First-principles data

1. La5As4Se in Immm: r2SCAN+rVV10 modulus of rigidity 44 GPa, Young's modulus (Y) 110 GPa
2. CaDy3Mn4Si4 (100) in P4mm, no. 99, slab: large: RPBE RPBE-calculated oxygen adsorption energy ΔE_O* -2.83 eV
3. 6H-silicon carbide: r2SCAN meta-GGA high-frequency dielectric constant ε∞ (r2SCAN) 6.61 [experiment: electronic permittivity 6.7 (6H, 300 K)]
4. Nb5Ga3 (211) in I4/mcm, no. 140: r2SCAN meta-GGA E_vac − EF 3.69 eV
5. BaHg3Bi2 in C2/m, no. 12: r2SCAN+rVV10 ΔEf -0.39 eV per atom
6. cadmium orthoborate (Cd3(BO3)2) in P-1, no. 2, (011) facet: r2SCAN meta-GGA CO adsorption energy at a metal or metalloid cation site -0.29 eV
7. YAgTe2 in P-42_1m, no. 113: G₀W₀@r2SCAN (with r2SCAN's spin-orbit coupling added) computed difference between the direct and fundamental band gaps (G0W0+SOC) 0.04 eV
8. InS in Pnnm: HSE06 hybrid DFT computed energy gap 2.20 eV [experiment: band gap 1.9 eV (orthorhombic)]
9. scheelite-type sodium perrhenate: HSE06 hybrid DFT magnetic moment 0.00 μ_B/atom
10. La2CCl in R-3m, no. 166: r2SCAN meta-GGA computed energy gap 0.00 eV
11. CuAu-ordered Ga0.5Al0.5As: r2SCAN meta-GGA bulk modulus K 74 GPa
12. V5SiC2 in I4/mcm, (105) surface: r2SCAN meta-GGA surface formation energy 3.32 J m⁻²
13. SrAu2O4 in I4_1/a, no. 88: r2SCAN+rVV10 modulus of rigidity 46 GPa, Young's modulus (Y) 121 GPa
14. La5W2O12 in C2/m, no. 12: r2SCAN meta-GGA ΔEf -3.28 eV per atom
15. Ce3GaC in Pm-3m, no. 221: r2SCAN meta-GGA magnetic moment 0.49 μ_B/atom
16. CaHfRh4Si4 in P4/mmm, (001) surface: r2SCAN meta-GGA surface formation energy 1.42 J m⁻²
17. Ba2TaN3 in C2/c: r2SCAN meta-GGA lowest E_f (antisite pair) 4.40 eV
18. rock-salt ScBi in Fm-3m: r2SCAN+rVV10 bulk modulus K 66 GPa
19. PbMgCdO4 in Imma: r2SCAN meta-GGA ΔEf -1.65 eV per atom
20. Pb2IBrF2 in P4mm, no. 99: G0W0 with spin-orbit coupling computed energy gap 3.40 eV
21. ErTi4N6 in Cmcm, no. 63: r2SCAN meta-GGA bulk modulus K 242 GPa
22. ordered BeTe0.75Se0.25 in P-4m2, no. 115: r2SCAN+rVV10 ΔEf -0.55 eV per atom
23. Ag3InGa2S6 (103) in I-4, no. 82: r2SCAN+rVV10 electron affinity Eea calculated with a semilocal XC functional 4.60 eV, semilocal ionization energy 5.95 eV
24. lithium magnesium nitride (LiMgN) in Pnma, no. 62, neutral nitrogen-site vacancy, N-rich: r2SCAN meta-GGA energy of formation 4.89 eV